Simulation summary

[Ce(C$_2$H$_3$O$_2$)$_2$(H$_2$O)$_6$]²⁺(aq), bicapped square antiprismatic, singlet, ligand bound by 4 carboxyl O; ligand, in any protonation state: acetate; ωB97M-V/SMD//B3LYP-D4 with no outer waters; energy of the highest occupied molecular orbital -11.106 eV; ε$_{LUMO}$ (orbital may be diffuse) -2.543 eV; ΔG$_{solv}$ (implicit solvent) -837.0 kJ mol⁻¹; total dipole moment (COM origin) 4.46 D
aqueous [Pd(C$_2$O$_4$)(OH)(H$_2$O)]⁻ ion, square planar, singlet, ligand bound by 2 carboxyl O; ligand, in any protonation state: oxalate; ωB97M-V/SMD//B3LYP-D4 with no outer waters; energy of the highest occupied molecular orbital -9.256 eV; ε$_{LUMO}$ (orbital may be diffuse) 0.377 eV; ΔG$_{solv}$ (implicit solvent) -306.6 kJ mol⁻¹; total dipole moment (COM origin) 13.51 D
[Sn(C$_2$H$_4$NO$_2$)(OH)$_5$]2− in water, octahedral, singlet, ligand bound by 1 amine N; ligand, in any protonation state: glycinate; ωB97M-V/SMD//B3LYP-D4 with no outer waters; energy of the highest occupied molecular orbital -9.714 eV; ε$_{LUMO}$ (orbital may be diffuse) 0.629 eV; ΔG$_{solv}$ (implicit solvent) -871.6 kJ mol⁻¹; total dipole moment (COM origin) 13.66 D